Calculated properties

Task: estimate the TASK result for near-interface oxygen vacancy in a-Al2O3/a-InGaZn4O7 (5.0 Å into the amorphous InGaZn4O7 from interface 2, at a site bonded to 1 Ga + 3 In + 1 Zn) (remark: one site in one model; shallow levels aren't counted; a lower structure may be missing).
Answer: equilibrium trap charge state with EF at Ev of a-InGaZn4O7 2 e and defect charge state with the Fermi level at the conduction band edge of amorphous InGaZn4O7 0.00 e

Q: What does HSE06 give for O vacancy with added N near the amorphous HfO2/amorphous InGaZn4O7 interface (0.6 Å into the amorphous InGaZn4O7 from interface 1) (remark: one site in one model; shallow levels aren't counted; its depth differs with its charge)?
A: The equilibrium trap charge state with EF at Ev of a-InGaZn4O7 is 2 e and the defect charge state with the Fermi level at the conduction band edge of amorphous InGaZn4O7 is -1 e.